Calculated properties

With PBE0-D3(BJ)/SMD//B3LYP-D4, we obtain for aqueous-phase scission of the indium–phosphorus bond in In(OH)2(H2O)-PH2 (a molecular model for InP) by the OH⁻ ion (1 explicit waters beyond the reactants, c(etchant) = 1 mol/L, hydrolysis) (remark: this method missed its lab check; the change with temperature is unreliable; the metal has fewer neighbors than in many solids, so may react far more easily than its film; the metal may hold too few waters; with so few waters the barrier may be far off; ωB97M-V's barriers on metals are below measured ones) a log₁₀(k_TST/s⁻¹) per bond (80 °C, [etchant] = 1 M) of -3.7.
Calculations on the aqueous oxidation of the Si-H bond of Si(OH)3-H by H2SO5 (3 further explicit waters, etchant at 1 mol/L, its parts already together, multistep oxidation) with ωB97M-V/C-PCM//B3LYP-D4 (remark: this method missed its lab check; the change with temperature is unreliable) yield a log10 of the pseudo-first-order Eyring rate constant per bond in s⁻¹ at 80 °C and 1 mol/L preassociated etchant of -3.5 and a log10 of the pseudo-first-order Eyring rate constant per bond in s⁻¹ at 130 °C and 1 mol/L preassociated etchant of -2.6.
With ωB97M-V/C-PCM//B3LYP-D4, we obtain for Si–O bond scission in Si(CH3)(OH)2-OSiH3, a molecular model of low-k organosilicate glass, via acidic hydrolysis with H3O⁺ in water (with 2 extra explicit water molecules and 1 M etchant, via an associative route) (remark: this method missed its lab check; the change with temperature is unreliable; probably too high, as the hydronium must stay beside the bond) a log₁₀(k_TST/s⁻¹) per bond (80 °C, [etchant] = 1 M) of -0.6 and a log₁₀(k_TST/s⁻¹) per bond (160 °C, [etchant] = 1 M) of 0.3.
With PBE0-D3(BJ)/SMD//B3LYP-D4, we obtain for the aqueous cleavage of the Si-H bond of SiH(SiH3)(OH)-H (a cluster model of silicon) by HF2⁻ (3 further explicit waters, etchant at 1 mol/L, associative path) (remark: this method missed its lab check; the change with temperature is unreliable) a log₁₀(k_TST/s⁻¹) per bond (80 °C, [etchant] = 1 M) of 2.8.
Calculations on HF2⁻-mediated Si–O bond breaking with NH4⁺ participation in the SiO2 model compound Si(OSiH3)(OH)2-OH in water (associative mechanism, 3 additional explicit waters, preformed etchant complex at 1 mol/L) with r2SCAN-D4/SMD//B3LYP-D4 (remark: this method missed its lab check; the change with temperature is unreliable) yield a log10 of the pseudo-first-order Eyring rate constant per bond in s⁻¹ at 80 °C and 1 mol/L preassociated etchant of 5.5.
Calculations on Nb-N bond breaking by aqueous H3PO4 etchant on surface-oxidized Nb nitride (surface cluster model NbO(OH)2-NHNbO(OH)2) (1 M etchant, 3 more waters treated explicitly, bond from the metal to the incoming group forms first) with PBE0-D3(BJ)/SMD//B3LYP-D4 (remark: this method missed its lab check; the change with temperature is unreliable; the metal has fewer neighbors than in many solids, so may react far more easily than its film; the metal may hold too few waters; ωB97M-V's barriers on metals are below measured ones; forms with a further bridge, which can be much lower, were left out) yield a log₁₀(k_TST/s⁻¹) per bond (80 °C, [etchant] = 1 M) of 7.3 and a log₁₀(k_TST/s⁻¹) per bond (160 °C, [etchant] = 1 M) of 8.4.
With PBE0-D3(BJ)/SMD//B3LYP-D4, we obtain for H3PO4-induced splitting of Si(OH)2F-OSi(OH)3 (SiO2 model cluster) at its Si–O bond with H3O⁺ as co-reactant under aqueous conditions (associative mechanism, 3 additional explicit waters, preformed etchant complex at 1 mol/L) (remark: this method missed its lab check) a log10 of the pseudo-first-order Eyring rate constant per bond in s⁻¹ at 25 °C and 1 mol/L preassociated etchant of 2.4.
With LC-ωPBE-D3(BJ)/SMD//B3LYP-D4, we obtain for H3PO4 attack on a Ge(OGeH3)2(OH)-OGeH3 cluster representing GeO2 with Ge–O bond rupture in aqueous medium (with 3 extra explicit water molecules and 1 M etchant, via an associative route) (remark: this method missed its lab check; the change with temperature is unreliable) a log₁₀(k_TST/s⁻¹) per bond (80 °C, [etchant] = 1 M) of 5.1 and a log₁₀(k_TST/s⁻¹) per bond (160 °C, [etchant] = 1 M) of 4.1.
Calculations on the aqueous cleavage of the Si-N bond of Si(NH2)3-N(SiH3)2 (a cluster model of silicon nitride) by water (helped by H3PO4) (3 further explicit waters, etchant at 1 mol/L, associative path) with ωB97M-V/C-PCM//B3LYP-D4 (remark: this method missed its lab check; the change with temperature is unreliable; probably overstates the barrier, as another protonated group would leave first; another of the molecules may react from a side branch more easily; ωB97M-V's Si-N barriers are far below those from measured etch rates) yield a log₁₀(k_TST/s⁻¹) per bond (80 °C, [etchant] = 1 M) of 1.0 and a log₁₀(k_TST/s⁻¹) per bond (160 °C, [etchant] = 1 M) of 3.2.
With r2SCAN-D4/SMD//B3LYP-D4, we obtain for H3PO4-assisted hydrolysis of the Si–O bond in the SiO2 cluster model SiF3-OSi(OSiH3)3 in aqueous solution (with 3 extra explicit water molecules and 1 M etchant, via an associative route) (remark: this method missed its lab check; the change with temperature is unreliable) a log₁₀(k_TST/s⁻¹) per bond (80 °C, [etchant] = 1 M) of 6.9 and a log₁₀(k_TST/s⁻¹) per bond (160 °C, [etchant] = 1 M) of 6.0.
Calculations on the aqueous oxidation of the Si-Si bond of SiH2-SiH2 in the ring SiH2(SiH2)5 (a cluster model of amorphous silicon) by peracetic acid (3 additional explicit water molecules, 1 M etchant, single-step oxidation) with LC-ωPBE-D3(BJ)/SMD//B3LYP-D4 (remark: this method missed its lab check; the change with temperature is unreliable) yield a log₁₀(k_TST/s⁻¹) per bond (80 °C, [etchant] = 1 M) of -9.1.
Calculations on the breaking of the silicon-silicon bond in Si(SiH3)F2-SiH3 (a molecular model of silicon) by the F⁻ ion in water (cluster-continuum, 1 added explicit waters, etchant at 1 M, addition–elimination via an adduct) with r2SCAN-D4/SMD//B3LYP-D4 (remark: this method missed its lab check; the change with temperature is unreliable; rough, as its top isn't a saddle; with so few waters the barrier may be far off) yield a log₁₀(k_TST/s⁻¹) per bond (80 °C, [etchant] = 1 M) of 3.3.
With r2SCAN-D4/SMD//B3LYP-D4, we obtain for the aqueous cleavage of the Si-Si bond of Si(OSiH3)(SiH3)2-SiH3 (a cluster model of silicon under its native oxide) by OH⁻ (3 further explicit waters, etchant at 1 mol/L, associative path) (remark: this method missed its lab check; the change with temperature is unreliable) a log₁₀(k_TST/s⁻¹) per bond (80 °C, [etchant] = 1 M) of 7.0.
With r2SCAN-D4/SMD//B3LYP-D4, we obtain for the aqueous oxidation of the Ge-Si bond of Ge(OH)2-Si on an edge of a ten-atom cage cut from silicon and capped with H, as on a (100) face, with Si elsewhere (a cluster model of SiGe) by peracetic acid (3 additional explicit water molecules, 1 M etchant, stepwise oxidation) (remark: this method missed its lab check; the change with temperature is unreliable; ωB97M-V's barriers for Ge and SiGe are far above those from measured etch rates) a log₁₀(k_TST/s⁻¹) per bond (80 °C, [etchant] = 1 M) of -1.5.
With PBE0-D3(BJ)/SMD//B3LYP-D4, we obtain for the Ge-Ge bond of the germanium cluster model Ge(GeH3)2(OH)-GeH3 undergoing oxidation by peroxyacetic acid plus HF in aqueous solution (3 extra explicit H2O, preassociated etchant at 1 mol/L, multistep oxidation) (remark: this method missed its lab check; the change with temperature is unreliable; ωB97M-V's barriers for Ge and SiGe are far above those from measured etch rates) a log10 of the pseudo-first-order Eyring rate constant per bond in s⁻¹ at 80 °C and 1 mol/L preassociated etchant of -1.8.
With PBE0-D3(BJ)/SMD//B3LYP-D4, we obtain for the aqueous cleavage of the Si-Si bond of Si(SiH3)(OH)2-SiH3 (a cluster model of silicon) by F⁻ (2 further explicit waters, etchant at 1 mol/L, associative path) (remark: this method missed its lab check; the change with temperature is unreliable) a log₁₀(k_TST/s⁻¹) per bond (80 °C, [etchant] = 1 M) of 6.1.